First-principles data

r²SCAN+rVV10 run on trigonal BiMgZnAlTe2 (P3m1) finished: B_0 = 45 GPa
r2SCAN run on orthorhombic GaAl2As3 (Imm2) finished: B_0 = 75 GPa
r2SCAN run on orthorhombic TaNb5InSb (Pmm2) finished: B_0 = 173 GPa
r2SCAN run on tetragonal Ba2PbTiO6 (P4mm) finished: B_0 = 126 GPa
r²SCAN+rVV10 run on LiBiSiS4 (P4/nbm) finished: B_0 = 37 GPa
r2SCAN run on cubic LiNi2As (Fm-3m) finished: B_0 = 145 GPa
r2SCAN run on orthorhombic Co5Pt (Cmmm) finished: B_0 = 209 GPa
r²SCAN+rVV10 run on monoclinic ordered CdIn3SnAs0.5P4.5 (P2) finished: B_0 = 68 GPa
r2SCAN run on rhombohedral Li2Y6N7 (R-3) finished: B_0 = 146 GPa
r²SCAN+rVV10 run on tetragonal Hf2Si3 (I-4m2) finished: B_0 = 147 GPa
r²SCAN+rVV10 run on Ba2Y3Te4F2 (P-3m1) finished: B_0 = 58 GPa
r²SCAN+D4 run on trigonal CdSiTe3 (P-31m) finished: B_0 = 23 GPa